Simulation summary

Compound & Space group & Method & B$_{0}$ [GPa] \\
\hline
HfFeGaH & P4/nmm & PBEsol & 156 \\